First-principles data

Within HSE06, wurtzite GaN with Ca on 4.17% of the cation sites and Sn on 4.17% of the cation sites (stress-free, one quasi-random Ga44Ca2Sn2N48 cell) (remark: not checked against measurements) is found to have a static relative permittivity εr normal to c at constant strain of 9.53 and a static dielectric constant along c at fixed strain of 10.66. Within LDA, Cd-doped wurtzite ZnO with Cd on 8.33% of cation sites ((0001) film at -1% biaxial strain, one quasi-random Zn44Cd4O48 cell) (remark: not checked against measurements) is found to have a static relative permittivity εr normal to c at constant strain of 9.79 and a static dielectric constant along c at fixed strain of 10.44.